Relaxed structures from a DFT study of the aqueous cleavage of the Si-N bond of SiF3-NHCH3 (a cluster model of SiCN) by HF with H3O⁺; 3 further explicit waters, its parts already together

They can include metastable forms and fragments. Learned potentials proposed many of the starting structures.

The reactants' complex (1 C, 4 F, 14 H, 1 N, 4 O and 1 Si atoms, charge +1, singlet), relaxed in B3LYP-D4 in a continuum of water:
25
pbc="F F F"
C 2.563 0.995 -0.835
N 1.119 0.669 -0.96
Si 0.491 0.005 -2.389
F -0.697 -1.022 -2.151
F 0.02 1.021 -3.518
F 1.649 -0.855 -3.069
F -1.591 1.457 -1.211
O -0.543 0.808 2.734
O 0.638 -0.904 1.17
O -2.448 0.295 0.726
O -1.439 -2.321 0.513
H 2.776 1.25 0.211
H 2.853 1.842 -1.476
H 3.165 0.118 -1.107
H 0.534 1.432 -0.609
H -1.962 0.965 -0.394
H 0.832 -0.353 0.323
H -0.125 1.683 2.783
H -0.708 0.544 3.655
H 0.248 -0.249 1.843
H -0.118 -1.54 0.929
H -1.896 0.57 1.491
H -2.247 -0.661 0.616
H -1.397 -2.705 -0.378
H -1.719 -3.042 1.101

The products' complex (1 C, 4 F, 14 H, 1 N, 4 O and 1 Si atoms, charge +1, singlet), relaxed in B3LYP-D4 in a continuum of water:
25
pbc="F F F"
C 1.118 2.267 -0.534
N -0.151 1.601 -0.927
Si 0.149 -0.135 2.611
F 0.407 1.456 2.846
F -1.009 -0.849 3.505
F 1.315 -0.519 3.755
F -1.046 0.272 1.444
O 0.522 -0.526 -2.764
O -0.071 -2.027 -0.714
O 0.958 -0.975 1.412
O -2.496 -1.467 -0.156
H 1.807 1.505 -0.152
H 1.549 2.756 -1.416
H 0.907 3.008 0.245
H -0.831 2.274 -1.298
H 1.449 -0.554 -3.055
H -1.08 -1.884 -0.552
H -0.59 1.126 -0.119
H 1.78 -1.404 1.695
H 0.017 0.883 -1.66
H 0.187 -1.486 -1.532
H -2.272 -0.832 0.554
H 0.386 -1.609 0.095
H -2.999 -2.176 0.277
H -0.006 -0.706 -3.559

An intermediate (1 C, 4 F, 14 H, 1 N, 4 O and 1 Si atoms, charge +1, singlet), relaxed in B3LYP-D4 in a continuum of water:
25
pbc="F F F"
C 0.851 2.955 0.586
N 0.743 1.926 1.651
Si -0.436 0.406 1.424
F -1.736 1.356 1.857
F -0.588 0.726 -0.206
F -0.047 -0.003 3.002
F -1.388 -0.993 1.274
O -2.587 -1.83 -0.953
O 1.447 -1.361 -1.575
O -0.841 -1.982 -2.676
O 1.098 -0.593 0.938
H -0.147 3.346 0.357
H 1.279 2.502 -0.315
H 1.497 3.775 0.929
H 0.444 2.388 2.517
H -2.177 -1.486 -0.123
H 1.683 1.575 1.861
H -3.262 -1.18 -1.205
H -1.621 -1.917 -1.914
H 2.075 -2.103 -1.624
H 1.872 -0.635 -2.065
H 0.058 -1.758 -2.261
H -0.794 -2.898 -3.004
H 1.363 -1.313 1.534
H 1.212 -0.9 -0.011

The reactants' complex (1 C, 4 F, 14 H, 1 N, 4 O and 1 Si atoms, charge +1, singlet), relaxed in B3LYP-D4 in a continuum of water:
25
pbc="F F F"
C 2.183 1.357 -0.851
N 0.968 0.482 -1.005
Si 0.85 -0.47 -2.47
F -0.542 -1.201 -2.481
F 0.971 0.461 -3.732
F 2.005 -1.536 -2.499
F -1.42 1.693 -0.843
O -0.384 0.725 2.881
O 0.764 -1.131 1.121
O -2.272 0.42 0.946
O -1.72 -2.173 0.337
H 2.105 1.865 0.117
H 2.208 2.096 -1.66
H 3.085 0.734 -0.873
H 0.091 1.07 -0.925
H -1.844 1.098 -0.002
H 0.907 -0.181 -0.143
H -0.606 0.491 3.797
H 0.025 1.604 2.933
H 0.472 -0.516 1.83
H -0.046 -1.644 0.903
H -1.653 0.57 1.708
H -2.159 -0.538 0.708
H -1.784 -2.406 -0.603
H -2.204 -2.87 0.808

The products' complex (1 C, 4 F, 14 H, 1 N, 4 O and 1 Si atoms, charge +1, singlet), relaxed in B3LYP-D4 in a continuum of water:
25
pbc="F F F"
C 1.244 -1.225 1.438
N 0.087 -0.462 1.969
Si 1.195 2.765 -0.004
F 0.948 4.352 -0.209
F 2.84 2.952 -0.143
F -0.435 2.457 0.001
F 1.343 2.212 1.521
O -1.916 -0.59 0.076
O -0.558 0.34 -2.295
O 1.292 1.664 -1.342
O -2.521 -3.29 -0.073
H 0.937 -2.266 1.28
H 2.072 -1.179 2.156
H 1.548 -0.779 0.484
H -0.246 -0.851 2.859
H -2.14 -1.543 -0.036
H -3.287 -3.514 -0.625
H 0.335 0.522 2.137
H -0.718 -0.482 1.283
H -1.51 -0.315 -0.769
H -1.123 0.864 -2.89
H -0.215 -0.393 -2.835
H 0.48 1.103 -1.771
H -1.797 -3.823 -0.437
H 2.145 1.48 -1.773

An intermediate (1 C, 4 F, 14 H, 1 N, 4 O and 1 Si atoms, charge +1, singlet), relaxed in B3LYP-D4 in a continuum of water:
25
pbc="F F F"
C -2.017 -1.61 -2.158
N -0.643 -1.447 -1.605
Si -0.46 -0.646 0.102
F 1.139 -0.855 0.003
F -1.135 0.7 -0.477
F -1.316 -1.831 0.783
F 0.972 0.644 -2.821
O 1.619 2.467 -1.334
O -0.324 0.157 1.687
O 0.441 -1.148 3.736
O 0.898 2.422 1.374
H -2.492 -0.625 -2.237
H -2.604 -2.251 -1.489
H -1.957 -2.071 -3.152
H -0.085 -0.868 -2.253
H 1.235 1.377 -2.181
H 2.581 2.591 -1.342
H -0.181 -2.364 -1.597
H 1.365 2.414 -0.382
H -0.009 -0.382 2.507
H 0.144 1.058 1.67
H -0.295 -1.627 4.15
H 1.096 -1.832 3.516
H 1.687 2.53 1.931
H 0.342 3.196 1.567

An intermediate (1 C, 4 F, 14 H, 1 N, 4 O and 1 Si atoms, charge +1, singlet), relaxed in B3LYP-D4 in a continuum of water:
25
pbc="F F F"
C -0.257 1.812 1.825
N 0.534 0.721 2.464
Si 0.963 -0.82 1.404
F 1.754 0.16 0.379
F -0.63 -1.094 1.246
F 1.747 -1.416 2.685
F 1.326 -2.155 0.478
O 0.787 1.671 -1.894
O -0.861 -0.228 -2.446
O 0.341 -2.474 -2.122
O -2.637 -0.1 -0.587
H 0.3 2.206 0.968
H -0.427 2.613 2.555
H -1.22 1.41 1.489
H 1.409 1.121 2.825
H 0.773 -2.458 -1.245
H 1.447 1.822 -2.59
H 0.034 0.404 3.304
H 1.294 1.35 -1.127
H -1.591 -0.187 -1.729
H -0.197 0.527 -2.254
H -0.365 -1.12 -2.334
H 1.057 -2.62 -2.76
H -3.397 -0.687 -0.732
H -2.184 -0.456 0.197

An intermediate (1 C, 4 F, 14 H, 1 N, 4 O and 1 Si atoms, charge +1, singlet), relaxed in B3LYP-D4 in a continuum of water:
25
pbc="F F F"
C -1.66 1.446 -1.821
N -0.549 1.98 -0.998
Si -0.462 1.572 0.922
F -1.778 2.599 1.127
F 0.648 2.849 1.013
F -1.445 0.229 0.694
F -0.331 1.275 2.573
O 1.135 -1.54 2.103
O 0.794 -3.318 0.214
O 0.987 -1.191 -1.297
O 0.955 0.439 0.588
H -2.616 1.733 -1.368
H -1.601 1.851 -2.84
H -1.598 0.352 -1.858
H -0.571 3.003 -1.054
H 0.98 -2.313 1.468
H 0.339 1.721 -1.439
H 0.427 -1.552 2.773
H 0.883 -2.079 -0.822
H -0.052 -3.798 0.201
H 1.486 -3.995 0.114
H 0.22 -1.074 -1.887
H 1.808 0.902 0.61
H 0.957 -0.441 -0.537
H 1.045 -0.651 1.522
